DFT results

Calculations on Ga2Bi2Te5 [P-3m1] with rev-vdW-DF2 yield a ΔE$_{f}$ of -0.20 eV atom⁻¹.